Computed values

Crystal  Case  Method  Result
wurtzite Al0.67Sc0.33N doped with 8.33% Ga on the cation sites  σ = 0, single SQS configuration, Al28Sc16Ga4N48  r2SCAN+rVV10  CN_eff(Al) 4.0; mean bond length at Al sites 1.907 angstrom; CN_eff(Sc) 4.0; mean bond length at Sc sites 2.074 angstrom; CN_eff(Ga) 4.0; mean bond length at Ga sites 1.959 angstrom
monoclinic (P21/c) HfO2 with Al on 3.12% of the cation sites, Gd on 3.12% of the cation sites and compensating vacancies on 1.56% of the O sites  stress-free, one quasi-random Hf30AlGdO63 cell  r2SCAN+rVV10  CN_eff(Al) 4.9; mean bond length at Al sites 1.905 angstrom; CN_eff(Hf) 6.6; mean bond length at Hf sites 2.123 angstrom; CN_eff(Gd) 6.7; mean bond length at Gd sites 2.279 angstrom
wurtzite-structure Al0.75Sc0.25N containing 4.17 at.% zinc and 4.17 at.% hafnium relative to total cations  σ = 0, single SQS configuration, Al32Sc12Hf2Zn2N48  r2SCAN+rVV10  CN_eff(Al) 4.0; mean bond length at Al sites 1.903 angstrom; CN_eff(Hf) 4.0; mean bond length at Hf sites 2.037 angstrom; CN_eff(Sc) 4.0; mean bond length at Sc sites 2.078 angstrom
wurtzite-structure AlN containing 16.7 at.% zinc and 8.33 at.% vanadium relative to total cations  σ = 0, single SQS configuration, Al36Zn8V4N48  r2SCAN+rVV10  CN_eff(Al) 3.9; mean bond length at Al sites 1.887 angstrom; CN_eff(Zn) 3.9; mean bond length at Zn sites 2.011 angstrom; CN_eff(V) 3.9; mean bond length at V sites 1.819 angstrom
Y-doped layered hexagonal Al0.67Sc0.33N (8.33% of cation sites, layers held flat)  +2% biaxial strain relative to the wurtzite phase's (0001) plane, one Al28Sc16Y4N48 SQS cell  r2SCAN+rVV10  CN_eff(Al) 3.9; mean bond length at Al sites 1.926 angstrom; CN_eff(Sc) 4.5; mean bond length at Sc sites 2.088 angstrom; CN_eff(Y) 4.7; mean bond length at Y sites 2.202 angstrom
layered hexagonal AlN (layers constrained to be planar) co-doped with 4.17% Mg on the cation sublattice and 4.17% O on the anion sublattice  σ = 0, single SQS configuration, Al46Mg2N46O2  r2SCAN+rVV10  CN_eff(Al) 4.7; mean bond length at Al sites 1.943 angstrom; CN_eff(Mg) 4.9; mean bond length at Mg sites 2.055 angstrom; CN_eff(N) 4.7; mean bond length at N sites 1.945 angstrom
wurtzite AlN doped with 25% Cr on the cation sites  σ = 0, single SQS configuration, Al36Cr12N48  r2SCAN+rVV10  CN_eff(Al) 4.0; mean bond length at Al sites 1.887 angstrom; CN_eff(Cr) 3.9; mean bond length at Cr sites 1.963 angstrom; CN_eff(N) 3.9; mean bond length at N sites 1.903 angstrom
Zn-W codoped zincblende AlN with 25% and 8.33% of the cations replaced, respectively  σ = 0, single SQS configuration, Al32Zn12W4N48  r2SCAN+rVV10  CN_eff(Al) 3.9; mean bond length at Al sites 1.889 angstrom; CN_eff(Zn) 3.7; mean bond length at Zn sites 2.008 angstrom; CN_eff(W) 4.0; mean bond length at W sites 1.870 angstrom
wurtzite AlN with B on 16.7% of the cation sites  (0001) film at -3% biaxial strain, one quasi-random Al40B8N48 cell  r2SCAN+rVV10  CN_eff(Al) 4.0; mean bond length at Al sites 1.850 angstrom; CN_eff(B) 3.8; mean bond length at B sites 1.608 angstrom; CN_eff(N) 3.6; mean bond length at N sites 1.781 angstrom
antipolar Pbca phase of Hf0.5Zr0.5O2 with 3.12% of the cations replaced by Al, another 3.12% by Y and 1.56% of the O atoms removed for charge compensation  σ = 0, single SQS configuration, Hf15Zr15AlYO63  r2SCAN+rVV10  CN_eff(Al) 4.9; mean bond length at Al sites 1.902 angstrom; CN_eff(Hf) 6.8; mean bond length at Hf sites 2.134 angstrom; CN_eff(Zr) 6.6; mean bond length at Zr sites 2.140 angstrom
wurtzite AlN with Be on 4.17% of the cation sites and Hf on 4.17% of the cation sites  stress-free, one quasi-random Al44Be2Hf2N48 cell  r2SCAN+rVV10  CN_eff(Al) 4.0; mean bond length at Al sites 1.890 angstrom; CN_eff(Be) 3.9; mean bond length at Be sites 1.834 angstrom; CN_eff(Hf) 4.0; mean bond length at Hf sites 2.027 angstrom
anion-substituted WZ Al0.75Sc0.25N ([P] = 2.08% of anions)  σ = 0, single SQS configuration, Al36Sc12PN47  r2SCAN+rVV10  CN_eff(Al) 3.9; mean bond length at Al sites 1.904 angstrom; CN_eff(Sc) 4.0; mean bond length at Sc sites 2.082 angstrom; CN_eff(N) 3.8; mean bond length at N sites 1.932 angstrom